DFT (r2SCAN) run on CoRu4Ta2W (C2/m, no. 12) finished: density of states within about 0.2 eV of the Fermi level = 1.023 states/eV per atom